| compound | case | method | remark | molecular adsorption energy (negative if bound) [eV] |
|---|---|---|---|---|
| SiOCH model surface of methylated a-SiO2 (2.8 Si-CH3/nm², 1.4 OH/nm²) | H2 adsorbed on a full inhibitor layer of (dimethylamino)trimethylsilane (bound by SiMe3(NMe2) + H* → SiC3H9* + C2H7N; 0.7 per nm²), A = 1.45 nm² per cell | optB88-vdW//r2SCAN+rVV10 | r2SCAN+rVV10 missed its lab check on layers' densities and losses; one patch of a glass that a learned potential made; the slab may have a lower form | -0.06 |
| clean Cu(111) | bis(cyclopentadienyl)ruthenium adsorbed on a full inhibitor layer of pyridine (bound by pyridine → C5H4N* + ½ H2; 4.7 per nm²), A = 1.48 nm² per cell | rev-vdW-DF2//r2SCAN+rVV10 | not checked against measurements | -0.52 |
| amorphous HfO2 with 6.7 OH per nm², carrying the product of MoOCl4 → MoOCl3* + Cl* | H2 adsorbed, 1.19 nm² cell | rev-vdW-DF2//r2SCAN+rVV10 | not checked against measurements; one patch of a glass that a learned potential made; the precursor's own reaction is doubtful; the reference surface relaxed to a lower form | -0.03 |
| clean W(110) | (cyclopentadienyl)trimethoxohafnium adsorbed on a full inhibitor layer of (dimethylamino)trimethylsilane (bound by SiMe3(NMe2) → SiC5H14N* + ½ H2; 2.0 per nm²), A = 1.48 nm² per cell | optB88-vdW//r2SCAN+rVV10 | not checked against measurements | -0.91 |
| clean Ru(0001) | (cyclopentadienyl)tris(dimethylamido)hafnium adsorbed on a full inhibitor layer of 1,3-dimethylimidazol-2-ylidene (bound by IMe → C5H7N2* + ½ H2; 3.8 per nm²), A = 1.57 nm² per cell | rev-vdW-DF2//r2SCAN+rVV10 | not checked against measurements | -0.60 |
| a-Si3N4 with 4.3 NH2/nm² and 4.3 NH/nm² | HfCl4 adsorbed on a full inhibitor layer of butylamine (bound by BuNH2 → C4H11N*; 1.7 per nm²), A = 1.16 nm² per cell | r2SCAN+rVV10 | not checked against measurements; one patch of a glass that a learned potential made; the slab has a lower form | -2.37 |
| clean TiN(100) surface | TiCl4 adsorbed on a full inhibitor layer of bis(dimethylamino)dimethylsilane (bound by SiMe2(NMe2)2 → SiC4H12N* + C2H6N*; 1.1 per nm²), less one molecule per cell,, A = 1.78 nm² per cell | optB88-vdW//r2SCAN+rVV10 | not checked against measurements; its electronic state is in doubt | -4.17 |
| OH-terminated amorphous Ta2O5 (4.7 OH nm⁻²) | tetrakis(dimethylamido)hafnium adsorbed on a full inhibitor layer of butanethiol (bound by BuSH + OH* → C4H9S* + H2O; 3.1 per nm²), less one molecule per cell,, A = 1.27 nm² per cell | HSE06-D3(BJ)//r2SCAN+rVV10 | not checked against measurements; one patch of a glass that a learned potential made; the slab has a lower form | -1.65 |
| bare Mo(110) | H2O adsorbed on a full inhibitor layer of trimethoxy(propyl)silane (bound by Si(nPr)(OMe)3 → SiC5H13O2* + CH2O* + ½ H2; 2.0 per nm²), 1.54 nm² cell | optB88-vdW//r2SCAN+rVV10 | r2SCAN+rVV10 missed its lab check on layers' densities and losses | -0.48 |
| amorphous Al2O3 with 7.2 OH per nm² | isopropoxodimethylaluminium adsorbed on a full inhibitor layer of aniline (bound by aniline + OH* → C6H6N* + H2O; 4.5 per nm²), 1.11 nm² cell | ωB97M-V//r2SCAN+rVV10 | not checked against measurements; one patch of a glass that a learned potential made; the slab has a lower form | -0.61 |